Simulation summary

* Ca2Sn in P63/mmc: DFT-PBEsol density of states N(E) averaged over approximately E_F ± 0.4 eV 0.177 states/eV per atom
* LuCoTeSe in P3m1, (11-20) slab, t_film = 3.7 Å: DFT (LDA) surface formation energy 0.73 J/m^2
* Fe2Co5 in C2/m, (100) surface, 4.1 Å film: DFT-PBE calculated electronic band gap 0.00 eV
* TiMoC in P3m1, neutral v_Mo defect, supercell size: 27 atoms, reference: pure elements: DFT-PBEsol (remark: doubtful: it includes the strain energy of another functional's geometry) formation energy E_f 4.45 eV